Computed values

Within r²SCAN+rVV10, an individual Mo ad-atom on Mo(110) whose topmost layer has one in four atoms replaced by Ga (remark: the added element's arrangement is assumed) is found to have a nearest-neighbour distance to Mo at the preferred adsorption site of 2.38 Å, a z_ad − z_top(clean) at the lowest-energy site of 1.55 Å, a Bader charge at the preferred adsorption site of -0.08 e and a magnitude of the adatom's Hirshfeld magnetic moment (spin only) at the lowest-energy site of 0.00 Bohr magnetons.